Simulation summary

Crystal & Space group & Case & Theory & Remark & Result \\
\hline
an extra Rh atom in amorphous GeO2 & - & charge -1, Fermi level at mid-gap, mean over cells' lowest sites & r2SCAN+rVV10 on r2SCAN geometries & not checked against measurements; a learned potential made the glass & solution energy with respect to elemental bulk Rh 3.53 eV; solution energy relative to an isolated Rh atom -2.26 eV \\
Ta2C & P-3m1 & Pd on C's site & r2SCAN & not checked against measurements & solution energy of Pd relative to bulk Pd and diamond 7.13 eV \\
cubic AuAl2 (gold dialuminide) & Fm-3m, No. 225 & point defect Mn_Au, chemical potentials bounded by the elemental phases or spontaneous vacancy formation, competing compounds not considered & optB86b-vdW on r2SCAN geometries & not checked against measurements & Mn impurity formation energy in the Au-rich limit, referenced to bulk Mn 1.90 eV; Mn impurity formation energy in the Al-rich limit, referenced to bulk Mn 0.58 eV \\
orthorhombic TiSi (titanium monosilicide) & Pnma, No. 62 & point defect Ni_Ti, chemical potentials bounded by the elemental phases or spontaneous vacancy formation, competing compounds not considered & optB86b-vdW on r2SCAN geometries & not checked against measurements & Ni impurity formation energy in the Ti-rich limit, referenced to bulk Ni 2.26 eV; Ni impurity formation energy in the Si-rich limit, referenced to bulk Ni 0.71 eV \\
an extra Ag atom in amorphous Ni50Zr50 & - & relaxed from the largest voids, mean over sites & RPBE on r2SCAN geometries & not checked against measurements; a learned potential made the glass & solution energy with respect to elemental bulk Ag 0.49 eV; solution energy at the easiest hop's saddle against bulk Ag 1.70 eV \\
Ru atom dissolved interstitially in amorphous Y2O3 & - & in charge state +2, E_F = (E_VBM + E_CBM)/2, averaged over the most favourable site per cell & PBEsol on r2SCAN geometries & not checked against measurements; a learned potential made the glass; the glass settled further in some cells & solution energy with respect to elemental bulk Ru 2.61 eV; solution energy relative to an isolated Ru atom -5.16 eV \\
hexagonal NbSi2 (niobium disilicide) & P6_222, No. 180 & point defect Hf_Si, chemical potentials bounded by the elemental phases or spontaneous vacancy formation, competing compounds not considered & r2SCAN & not checked against measurements & Hf impurity formation energy in the Nb-rich limit, referenced to bulk Hf 0.84 eV; Hf impurity formation energy in the Si-rich limit, referenced to bulk Hf 1.64 eV \\
tetragonal Ti2N (dititanium nitride) & P4_2/mnm, No. 136 & V_Ti–He complex, He coordinated by 3 N, vacancy formation energy included, He referenced to He gas and removed Ti to elemental Ti & RPBE on rescaled r2SCAN geometries & not checked against measurements & heat of solution without zero-point correction 4.79 eV; solution energy including r2SCAN zero-point energy 4.87 eV \\
extra Rh atom in amorphous SiO2 with one OH group per six Si & - & net charge 0, mean of per-cell minimum-energy sites & HSE06 on r2SCAN geometries & not checked against measurements; the glass is a bond-switching model & solution energy relative to an isolated Rh atom -1.46 eV \\
TaC & Fm-3m & Cd on C's site & r2SCAN & not checked against measurements & solution energy of Cd relative to bulk Cd and diamond 7.71 eV \\
hexagonal Ta2AlC & P6_3/mmc, No. 194 & point defect Sn_Al & RPBE on r2SCAN geometries & not checked against measurements & dissolution energy of Sn with elemental bulk Sn and Al as reference states 0.69 eV \\
Ni3Si & Pm-3m & Y on Si's site & PBEsol on r2SCAN geometries & not checked against measurements & dissolution energy of Y with elemental bulk Y and Si as reference states 2.28 eV \\
trigonal Ni2Al3 & P-3m1, No. 164 & point defect Ta_Al, lowest-energy inequivalent site, rich limits bounded by the elemental phases or spontaneous vacancy formation, competing compounds not considered & RPBE on r2SCAN geometries & not checked against measurements & Ta impurity formation energy in the Ni-rich limit, referenced to bulk Ta 0.49 eV; Ta impurity formation energy in the Al-rich limit, referenced to bulk Ta 1.48 eV \\
TiN & Fm-3m & Bi on N's site, rich limits set by the pure elements or spontaneous vacancies, ignoring other compounds & RPBE on r2SCAN geometries & not checked against measurements & Bi impurity formation energy in the Ti-rich limit, referenced to bulk Bi 9.86 eV; Bi impurity formation energy in the N-rich limit, referenced to bulk Bi 11.63 eV \\
trigonal Ta2N (tantalum heminitride) & P-31m, No. 162 & V_N–P complex, most favorable of the nonequivalent N sites, P in 6-fold Ta coordination, counting the cost of creating the vacancy, chemical potentials of P from gaseous P2 and of N from its elemental phase & r2SCAN+rVV10 on rescaled r2SCAN geometries & not checked against measurements & heat of solution without zero-point correction 2.35 eV; solution energy including r2SCAN zero-point energy 2.42 eV \\
trigonal Nb2N (niobium subnitride) & P-31m, No. 162 & point defect Zn_Nb & RPBE on r2SCAN geometries & not checked against measurements & dissolution energy of Zn with elemental bulk Zn and Nb as reference states 2.18 eV \\
Ag atom dissolved interstitially in amorphous Zr2Al2O7 & - & in charge state +2, E_F = (E_VBM + E_CBM)/2, averaged over the most favourable site per cell & r2SCAN & not checked against measurements; a learned potential made the glass & solution energy with respect to elemental bulk Ag 3.34 eV; solution energy relative to an isolated Ag atom 0.46 eV \\
NiSi2 & Fm-3m & interstitial Ru & PBEsol on r2SCAN geometries & not checked against measurements; it pushes an atom of Ni off its site & Ru defect formation energy (reference: elemental bulk Ru) 0.14 eV \\
orthorhombic Ni2Si (dinickel silicide) & Pnma, No. 62 & point defect Pd_Si, chemical potentials bounded by the elemental phases or spontaneous vacancy formation, competing compounds not considered & RPBE on r2SCAN geometries & not checked against measurements & Pd impurity formation energy in the Ni-rich limit, referenced to bulk Pd 0.14 eV; Pd impurity formation energy in the Si-rich limit, referenced to bulk Pd 1.68 eV \\
cubic RhAl (rhodium aluminide) & Pm-3m, No. 221 & point defect Pt_Al & PBEsol on r2SCAN geometries & not checked against measurements & dissolution energy of Pt with elemental bulk Pt and Al as reference states 2.21 eV \\
B atom dissolved interstitially in amorphous Ti35Al15N50 & - & initial guess: largest voids, structure relaxed, mean across sites & RPBE on r2SCAN geometries & not checked against measurements; a learned potential made the glass; the glass settled further at some sites & solution energy with respect to elemental bulk B 0.63 eV \\
hexagonal VN (vanadium(III) nitride) & P-6m2, No. 187 & point defect Mo_V & r2SCAN & not checked against measurements & dissolution energy of Mo with elemental bulk Mo and V as reference states 1.29 eV \\
tetragonal Nb4N3 & I4/mmm, No. 139 & point defect Ge_Nb, lowest-energy inequivalent site, rich limits bounded by the elemental phases or spontaneous vacancy formation, competing compounds not considered & RPBE on r2SCAN geometries & not checked against measurements & Ge impurity formation energy in the Nb-rich limit, referenced to bulk Ge 2.67 eV; Ge impurity formation energy in the N-rich limit, referenced to bulk Ge 1.30 eV \\
La atom dissolved interstitially in amorphous Al3O3N & - & in charge state +1, E_F = (E_VBM + E_CBM)/2, averaged over the most favourable site per cell & DD-PBE0 on r2SCAN geometries & not checked against measurements; a learned potential made the glass & solution energy relative to an isolated La atom -4.87 eV \\
orthorhombic TiSi2 (titanium disilicide) & Fddd, No. 70 & point defect P_i, lowest-energy site, P kicks out Si and occupies its site, P coordinated by 5 Ti and 9 Si, host Si displaced off-lattice, P referenced to gas-phase P2 & r2SCAN & not checked against measurements; the lowest interstitial has a host atom off its site, which may take a high barrier to reach; in the undisturbed crystal it would dissolve less, bind to vacancies more strongly and perhaps move faster & heat of solution without zero-point correction 1.05 eV; solution energy E_sol including zero-point energy 1.08 eV \\
cubic Mo3Al & Pm-3n, No. 223 & V_Mo–P complex, P coordinated by 11 Mo and 1 Al, one Al displaced from its site onto the Mo sublattice, vacancy formation energy included, P from PH3 with H2 as by-product, removed Mo referenced to elemental Mo & RPBE on rescaled r2SCAN geometries & not checked against measurements & heat of solution without zero-point correction 1.03 eV; solution energy including r2SCAN zero-point energy 0.84 eV \\
hexagonal TaN (tantalum(III) nitride) & P-62m, No. 189 & point defect Ni_N, chemical potentials bounded by the elemental phases or spontaneous vacancy formation, competing compounds not considered & optB86b-vdW on r2SCAN geometries & not checked against measurements; may not be converged with the cell's size & Ni impurity formation energy in the Ta-rich limit, referenced to bulk Ni 3.58 eV; Ni impurity formation energy in the N-rich limit, referenced to bulk Ni 6.27 eV \\
cubic Mo3Si (trimolybdenum silicide) & Pm-3n, No. 223 & point defect Rh_i & r2SCAN & not checked against measurements & Rh defect formation energy (reference: elemental bulk Rh) 5.98 eV \\
MoN & Pnma & P trapped at a vacancy of N, P next to 6 Mo and 6 N, including the vacancy's formation, P taken from PH3 with release of H2, removed N referred to the pure element & r2SCAN+rVV10 on rescaled r2SCAN geometries & not checked against measurements; the defect's cell may have distorted, which slightly raises its energy & heat of solution without zero-point correction 2.32 eV; solution energy including r2SCAN zero-point energy 2.17 eV \\
orthorhombic IrSi (iridium monosilicide) & Pnma, No. 62 & point defect W_i & PBEsol on r2SCAN geometries & not checked against measurements & W defect formation energy (reference: elemental bulk W) 3.62 eV \\
hexagonal Ti2AlC & P6_3/mmc, No. 194 & point defect Mg_Ti & optB86b-vdW on r2SCAN geometries & not checked against measurements & dissolution energy of Mg with elemental bulk Mg and Ti as reference states 2.47 eV \\
cubic RuSi (ruthenium monosilicide) & Pm-3m, No. 221 & point defect Ta_i & r2SCAN & not checked against measurements; it pushes an atom of Si off its site & Ta defect formation energy (reference: elemental bulk Ta) 7.04 eV \\